Simulation summary

## KCN (P1)
r2SCAN meta-GGA results
energy of formation: -0.36 eV/atom
observed: KCN (Fm-3m): formation enthalpy = -0.3888 eV/atom (298 K)